RPBE gives diffusion of the pair of substitutional Cl and a vacancy on Ni sites along the Σ7 (321)[-111] symmetric tilt grain boundary in CsCl-type NiAl (remark: not checked against measurements) a segregation energy from the same defect in bulk NiAl (negative if bound) of -1.60 eV.

DFT-PBEsol predicts that diffusion of the pair of substitutional S and a vacancy on Ni sites along the coincidence interface of NiAl(110) with Ta-terminated WC-type TaN(0001) (matched at 13:20 surface cells, rotated by 16.1°, TaN strained by 1.5% and -0.6%) (remark: the same calculation in r2SCAN missed its lab check; an idealized interface) has a segregation energy from the same defect in bulk NiAl (negative if bound) of -2.42 eV.